Computed values

compound & space group & case & experiment & functional & calculated maximum gap around the Fermi energy [eV] & calculated HOMO-LUMO energy gap ΔE_HL [eV] \\
\hline
O2Zr & P-3m1 & - & O2Zr (phase not stated): band gap 5.6 eV (nominal reported gap) & HSE06@PBE & 5.870 & 5.870 \\
perovskite-type NbO3Rb & Amm2 & - & - & GGA-PBE & 2.121 & 2.121 \\
ordered Sn0.5Ge0.5O2 & Pnc2 & neutral V_Ge, 24-atom supercell & - & GGA-PBEsol & 1.495 & 0.018 \\
Al2As3GaInSb & Pm & Te_Sb, sublattice concentration 1/4 & - & mBJ & 0.608 & 0.000 \\
AlB2P3 & Cmc21 & - & - & HSE & 1.838 & 1.838 \\
Bi2O8WZr & C2 & - & - & HSE06@PBE & 3.405 & 3.405 \\
GeO6Si2 & C2 & Al_Si, 25% Al doping & - & GGA-PBEsol & 4.251 & 0.000 \\
GeP & - & ultrathin sheet & - & GGA-PBEsol & 1.602 & 1.602 \\